First-principles data

At the r²SCAN+rVV10 level, a surface Si atom (bonded to 3 Si, and to Ti of the adsorbate; 0.2 Å above the adsorbate-free surface's top heavy atom) beside the adsorbed product of the step Si-H* + Ti(NMe2)4 → Si-Ti(NMe2)3* + HNMe2 on Si(100)-(2×1):H with H–Si–Si–H dimers (0.85 nm⁻² coverage) (remark: the product may have lower forms) shows a shortest bond length Si-Si of 2.38 Å, a longest bond length Si-Si of 2.43 Å and a bond length Si-Ti (to the adsorbate) of 2.69 Å. According to RPBE + Boltzmann transport with electron-phonon scattering, Heusler Ni2ScAl (remark: the same calculation in r2SCAN missed its lab check on Hall coefficients for a constant mean free path) has an ordinary weak-field Hall coefficient at 295 K (negative if electron-like) of 1.49 ×10⁻¹⁰ m³/C and a phonon-limited Hall mobility at 295 K of 11 cm²/(V s). According to r²SCAN+rVV10//rev-vdW-DF2, the reaction Al(CH3)3* → Al(CH3)2* + CH3* on Al-terminated RuAl(100) precovered with 1.9 tmm per nm² (1.07 nm² cell, tmm: trimethylenemethane) (remark: the same calculation in rev-vdW-DF2 missed its lab check on clean surfaces' barriers) has an activation barrier from the adsorbed reactant of 1.20 eV, an energy of the transition state relative to the gas-phase reactant of -0.56 eV and an energy of the transition state less that on the clean surface, both relative to the gas of 0.03 eV. According to r²SCAN, wurtzite AlN with La on 16.7% of the cation sites ((0001) film at -2% biaxial strain, one quasi-random Al40La8N48 cell, single domain) (remark: not checked against measurements) has an elastic constant C11 of 307 GPa, an elastic constant C12 of 153 GPa, an elastic constant C13 of 109 GPa, an elastic constant C33 of 336 GPa and an elastic constant C44 of 75 GPa. According to rev-vdW-DF2, the reaction cyclo[CCCH(O)CHCHCH]* → cyclo[CCCCH(O)CHCH]* + H* on Mo(321) has a C-H distance in the transition state (breaking bond) of 1.55 Å, a magnitude of the transition state's imaginary frequency (rigid slab) of 1157 cm-1, a net Bader charge on the adsorbate in the transition state of -2.60 e and a zero-point correction to the forward barrier of -0.19 eV. According to r²SCAN, an O atom (bonded to 2 Ga and 2 Zn; 3.84 Å from the defect) at interstitial H (charge +1; as a hydroxyl; nearest metals Ga at 2.2 Å, Zn at 2.4 Å, Zn at 2.5 Å, Zn at 2.6 Å and Ga at 2.7 Å) in amorphous Ga-Zn-O with Ga:Zn = 1:1 (remark: such values missed their lab check; a learned potential made the glass) has a quadrupole coupling C_Q of ¹⁷O of 2.20 MHz and a field-gradient asymmetry η of 0.61. According to transition-state theory on r²SCAN+rVV10, the reaction HfCp(NMe2)3 → Hf(C5H5)(NMe2)2* + NMe2* (HfCp(NMe2)3 = (cyclopentadienyl)tris(dimethylamido)hafnium) at a full inhibitor layer of (dimethylamino)trimethylsilane (bound by SiMe3(NMe2) → SiC5H14N* + ½ H2; 1.9 per nm²) on Ru(0001) (clean surface) (supercell area 1.57 nm², p_gas = 10 Pa) (remark: not checked against measurements; from a constrained structure, not a true saddle; the inhibitors move aside, over an unknown barrier; the product can fall back, so it assumes a further step that takes 1 s; with estimated vibrations) has a log10 of the net rate per site in s⁻¹, ignoring competing reactions (150 °C) of -28.2, a log10 of the net rate per site in s⁻¹, ignoring competing reactions (250 °C) of -26.8 and a log10 of the net rate per site in s⁻¹, ignoring competing reactions (350 °C) of -25.7. According to LC-ωPBE-D3(BJ)/SMD//B3LYP-D4, H3O⁺-promoted acid hydrolysis of the B–O bond of the B(OH)2–OSi(OH)3 cluster in water (model of borosilicate glass) (1 further explicit water, etchant at 1 mol/L, associative path) (remark: this method missed its lab check; with so few waters the separated reactants lie too high, so the etchant seems too reactive) has a Gibbs energy barrier at 25 °C (largest rise from the reactants or any minimum reached first) of 74.2 kJ/mol and a log10 of the Eyring rate per bond in s⁻¹ (25 °C, 1 mol/L of etchant) of -0.2. According to rev-vdW-DF2 with HSE06 band edges, carbon at an interstitial site in zinc-blende GeSi (using elemental reference phases for the atomic chemical potentials) (remark: a lower state may be missing; not checked against measurements) has a formation energy with Fermi level in mid gap of 3.80 eV and a most stable charge with Fermi level in mid gap of 0.00 e. At the RPBE ΔSCF on r²SCAN+rVV10 geometries level, a C atom (bonded to 3 F and C) of intact adsorbed CF3COOH on bare Cu(111) (coverage 1.14 per nm²) (remark: its lab check passed, but had no case like this; a charge-transfer final state, so the main line may lie higher) shows a core-level C 1s binding energy (from the Fermi level, calibrated to one measured line) of 292.14 eV. At the PBEsol on HSE06 geometries level, the magnesium-vacancy pair (Mg(Al)–V(O)) in sapphire (alumina) (charge 0, spin 1/2, about C1 symmetry, nucleus: Al with 5 O at 1.79 to 1.98 Å, 3.72 Å from the atom with the most spin) shows a quadrupole coupling eQVzz/h of ²⁷Al of 5.43 MHz and a net spin on the atom (in its Voronoi cell) of 0.103 electrons. According to rev-vdW-DF2, the band of the bend of NH bonded to three Ga (12 modes per cell) on GaN(10-10) fully covered with Ga–NH2 and N–H groups (one adsorbate per top-layer Ga or N) (slab model with a cell area of 1.0 nm²) (remark: not checked against measurements) has an infrared intensity (per cell, field normal to the surface) of 0.5 km/mol. At the one-shot HSE06 on r²SCAN+rVV10 orbitals and geometries level, a free-standing (010) film of 6 cation layers cut from polar orthorhombic (Pca21) Hf0.5Zr0.5O2 (polar axis c, Hf and Zr in alternate planes, bare) (remark: not checked against measurements) shows a surface energy (mean of both faces) of 1.83 J/m², an energy relative to the bulk monoclinic (P21/c) phase of 572.6 meV per cation and an energy of the crystal that it was cut from relative to the bulk monoclinic (P21/c) phase of 66.1 meV per cation. At the r²SCAN ΔSCF on r²SCAN+rVV10 geometries level, an S atom (in C2H5S; bonded to C, and to Si of the surface) of the adsorbed product of the step OH* + EtSH → SEt* + H2O on am-SiO2 with a surface OH concentration of 4.1 per nm² (0.69 nm⁻² coverage) (remark: its lab check passed, but had no case like this; one small patch, and a learned potential made the glass; the surface is metastable, as it has a lower form; the product may have lower forms) shows a core-level S 2p3/2 binding energy (from the vacuum level of the adsorbate-free surface, calibrated to one measured line) of 168.36 eV. At the ωB97M-V/C-PCM//B3LYP-D4 level, the aqueous cleavage of the B-O bond of [B(OH)2F-OSiH3]⁻ (a cluster model of borosilicate glass) by H3PO4 (extra explicit H2O: 3, etchant: 1 mol/L, mechanism: dissociative) (remark: this method missed its lab check) shows a Gibbs energy barrier at 25 °C (largest rise from the reactants or any minimum reached first) of 35.0 kJ/mol and a log10 of the Eyring rate per bond in s⁻¹ (25 °C, 1 mol/L of etchant) of 6.7. According to LC-ωPBE-D3(BJ)/SMD//B3LYP-D4 with no outer waters and a literature proton hydration energy, the acid dissociation [Ag(C3H4N2)(H2O)3]⁺ ⇌ [Ag(C3H4N2)(OH)] + 2 H2O + H⁺ in water (ligand, in any protonation state: pyrazole) (remark: the same calculation in ωB97M-V/SMD missed its lab check; the method's mean absolute error on like measurements is 4.1 log units) has a pKa at 25 °C of 8.7. At the HSE06 ΔSCF on r²SCAN+rVV10 geometries level, an O atom (bonded to O and Si of the surface) of reacted atomic O (turned into HO2 (with OH from the slab, on Si)) on 4H-SiC(0001) with each outermost Si capped by one OH (1.02 nm⁻² coverage) (remark: an idealized termination; other products may be lower; less sure, as electrons probably drifted into a level that the hole pulls down) shows a core-level O 1s binding energy (from the vacuum level of the adsorbate-free surface, calibrated to one measured line) of 537.64 eV. According to rev-vdW-DF2, the surface reaction SiCl3N(CH3)2_ads → SiCl2N(CH3)2_ads + Cl_ads on C54-type TiSi2(131) terminated by both Si and Ti atoms (axis convention a < b < c) has a Si-Cl distance in the transition state (breaking bond) of 2.16 Å, a magnitude of the transition state's imaginary frequency (rigid slab) of 108 cm-1, a net Bader charge on the adsorbate in the transition state of -0.29 e and a zero-point correction to the forward barrier of -0.03 eV. According to transition-state theory on ωB97M-V//r²SCAN+rVV10, trichloro(cyclopentadienyl)hafnium adsorbed on amorphous HfO2 film surface with an areal OH density of 6.7/nm² (supercell area 1.19 nm², p_gas = 10 Pa) (remark: not checked against measurements; one patch of a glass that a learned potential made) has a log10 of the equilibrium fractional coverage by the intact molecule, ignoring reactions (250 °C) of 0.0. According to HSE06 on r²SCAN geometries, a Zn atom (bonded to 4 O at 1.90 to 2.06 Å) in InGaZnO4 (amorphous, low density, 5.24 g/cm³) (pristine structure from quench run 3) (remark: such values missed their lab check; a learned potential made the glass) has a quadrupole coupling C_Q of ⁶⁷Zn of 13.7 MHz. According to r²SCAN+rVV10, Sr:HfO2 in the antipolar Pbca phase, 3.12 cation% Sr, with compensating V_O on 1.56% of O sites (in-plane lattice fixed to the polar phase's (001) plane at +1% biaxial strain, most stable orientation of this phase, one Hf31SrO63 special quasirandom structure) (remark: not checked against measurements) has an energy relative to the polar Pca21 film of -24.3 meV per formula unit. At the DD-r²SCAN level, the carbon-titanium pair (C(O)–Ti(Ga)) in beta-gallium oxide (lowest-energy configuration for each charge state) (remark: not checked against measurements) shows a lowest principal value of the elastic dipole (positive if it expands the crystal) (charge +1, Fermi level at the valence band top) of -3.4 eV, a middle principal value of the elastic dipole (positive if it expands the crystal) (charge +1, Fermi level at the valence band top) of 9.4 eV and a highest principal value of the elastic dipole (positive if it expands the crystal) (charge +1, Fermi level at the valence band top) of 12.6 eV. According to optB88-vdW//r²SCAN+rVV10, the reaction Hf(NMe2)4 → C8H23HfN4* + H* (by C-H scission; Hf(NMe2)4 = tetrakis(dimethylamido)hafnium) at a full inhibitor layer of pyridine (bound by pyridine → C5H4N* + ½ H2; 4.7 per nm²), less one molecule per cell, on W(110) (clean surface) (1.48 nm² periodic slab model) (remark: not checked against measurements; the inhibitors move aside, over an unknown barrier) has a transition-state energy (relative to the separated reactants) of 0.60 eV, an activation barrier (from the adsorbed state) of 1.64 eV, a shift of the transition-state energy by the inhibitor (inhibited less uninhibited surface, each at its best site) of 3.53 eV and a reaction energy (from the separated reactants to the adsorbed products) of 0.29 eV. According to rev-vdW-DF2//r²SCAN+rVV10, EtSH adsorbed on bare Cu2O(111) (coverage 0.81 per nm², intact) (remark: not checked against measurements; distant slab atoms move, so it may depend on the cell's size; the surface is metastable, as it has a lower form) has an adsorption energy (negative if bound) of -1.51 eV. According to harmonic transition-state theory on RPBE//rev-vdW-DF2, the Langmuir–Hinshelwood reaction SiH4* + Cl* → SiH3* + HCl* on the Si termination of PtSi(011) (axis convention b < a < c) (remark: a lower path, on which other bonds change too, may exist) has a log10 of the forward rate constant in s⁻¹ (200 °C, per site at unit coverages) of -3.5, a log10 of the forward rate constant in s⁻¹ (300 °C, per site at unit coverages) of -0.9, a log10 of the forward rate constant in s⁻¹ (400 °C, per site at unit coverages) of 1.0 and a log10 of the backward rate constant in s⁻¹ (300 °C, per site at unit coverages) of 4.4. According to HSE, an O vacancy near the SiO2/Si0.75Ge0.25(001) interface, Si0.75Ge0.25 coherently strained to Si (2.0 Å into the amorphous SiO2 from interface 1, total charge 0, reaction: Si-Si + H2 → Si-H + H-Si) (remark: one path at one site in one model; may include a change elsewhere in the stack; the reactants have a lower arrangement; not checked against measurements) has an energy of the initial state relative to the neutral site alone and H2 in the gas of 0.29 eV. According to r²SCAN+rVV10, ZrO2 in the antipolar Pbca structure, dual-substituted on the cation sublattice with 6.25% Y and 6.25% Ta (σ = 0, single SQS configuration, Zr28Y2Ta2O64) has an effective coordination number of O of 3.4 and a mean bond length of O of 2.144 Å. At the r²SCAN + Landauer transport level, the C49 ZrSi2(001) / 4 atomic planes of hcp Ru(0001) / C49 ZrSi2(001) junction (layers given from bottom to top, coincidence supercell of 4:17:4 surface cells, strain ≤ 2.5%, close-packed directions rotated by 10° then 10° from one crystal to the next) (remark: this method missed its lab check on sharp joins of pure metals; an idealized interface; may not be converged) shows a specific resistance of 5.50 fΩ m², a mean electron reflection probability of 66.9 % and a Landauer conductance per area of 0.1217 ×10¹⁵ S/m². At the r²SCAN+rVV10 level, one CH4 molecule in Si4O5N2 (amorphous) (remark: not checked against measurements; a learned potential made the glass) shows a barrier to permeation (highest point of the easiest path through the glass, relative to the free gas, median over 5 cells) of 2.80 eV, a barrier to permeation with zero-point energy (highest point of the easiest path through the glass, relative to the free gas, median over 5 cells) of 3.00 eV, a barrier to diffusion (highest point of the easiest path through the glass, relative to the lowest site, median over 5 cells) of 2.77 eV and a barrier to diffusion with zero-point energy (highest point of the easiest path through the glass, relative to the lowest site, median over 5 cells) of 2.87 eV. According to LAK on r²SCAN geometries, a Ga atom (neighbours O at 1.89, 1.91, 2.02, 2.03, 2.10 and 2.23 Å; nearest metal Ga at 2.99 Å; 2.65 Å from the defect) at interstitial H (charge +1; as a hydroxyl; nearest metals Ga at 2.5 Å, Ga at 2.6 Å, Ga at 2.6 Å, In at 2.8 Å and In at 2.9 Å) in amorphous In-Ga-O with In:Ga = 2:1 (remark: such values missed their lab check; a learned potential made the glass) has a quadrupole coupling C_Q of ⁷¹Ga of -25.7 MHz and a field-gradient asymmetry η of 0.76. At the r²SCAN+rVV10 on r²SCAN geometries level, an interstitial Li solute atom in hydrogen-containing amorphous silicon nitride (SiN:H, 20% H) (total charge 0, sample mean over the set of cells) (remark: not checked against measurements; the glass is a bond-switching model; charge or spin leaves the guest in some cells; the guest binds to a flaw of the glass in some cells) shows a barrier to migrate 10 Å from its lowest site of 1.16 eV. At the r²SCAN+rVV10 level, a substrate-free ultrathin film of anatase-type TiO2 (parent space group I41/amd, (101) orientation, 4 cation layers) (2 adsorbed NH3 per face in a 2×1 cell (39 Å²)) shows an energy change from the bare film (per NH3 taken up, negative if favorable) of -1.064 eV.